First-principles data

Cu3CrTi4 [P4/mmm, #123] | PET-OMat-S (machine-learned potential) | E_form: -0.06 eV atom⁻¹